Computed values

Crystal & Symmetry & Case & Theory & Remark & Result \\
\hline
KSb & P21/c & Se on Sb's site, site 4e at 0.32 0.6 0.29 & HSE & - & (+/0) defect level above the top of the valence band 0.69 eV; (+/0) defect level below the bottom of the conduction band 0.54 eV; (0/−) defect level above the top of the valence band 0.80 eV; (0/−) defect level below the bottom of the conduction band 0.43 eV \\
calcite-type BO$_{3}$Sc & R$\bar{3}$c & missing oxygen atom (v$_\text{O}$) & r²SCAN with HSE06 band edges & - & unpaired electron count at charge +2 0.00; unpaired electron count at charge +1 1; unpaired electron count at charge 0 0.00; unpaired electron count at charge -1 1; unpaired electron count at charge -2 0.00 \\
S$_{5}$Th$_{2}$ & Pbcn & arsenic dopant on a sulfur site (As$_\text{S}$), 8d: 0.1, 0.4, 0.15 & DD-RSH-CAM & further charges may be stable & (3+/0) defect level above the top of the valence band 0.53 eV; (3+/0) defect level below the bottom of the conduction band 2.27 eV; (0/−) defect level above the top of the valence band 0.68 eV; (0/−) defect level below the bottom of the conduction band 2.12 eV \\
kesterite Cu2ZnGeS4 & I-4 & Zn on Ge's site, in the growth that favours it most & r²SCAN with HSE06 band edges & - & E$_{f}$(q = 0, E$_{F}$ = E$_{VBM}$) 2.40 eV; E$_{f}$(q = -1, E$_{F}$ = E$_{VBM}$) 2.50 eV; E$_{f}$(q = -2, E$_{F}$ = E$_{VBM}$) 3.01 eV \\
pyroxmangite (MnSiO3) & P-1 & neutral Mn vacancy, site 2i at 0.04 0.07 0.1, Mn-rich & r²SCAN+U & - & defect formation enthalpy ΔH$_{f}$ 4.13 eV \\
ClGdMoO$_{4}$(001) surface & C2/m & terminated by O over Mo, from the bulk band edges & HSE & - & ionization energy 8.80 eV \\
F$_{6}$SiZn & P$\bar{3}$1c & neutral missing fluorine atom (v$_\text{F}$), μ_F at the F-rich limit & r²SCAN & - & formation energy before relaxation 6.47 eV; change in total magnetic moment 1 μB \\
Ca3MgTe4 & P4/mmm & (001) surface, ending in CaTe over CaTe and MgTe, from the bulk band edges & HSE & - & electron affinity (EA) 2.77 eV \\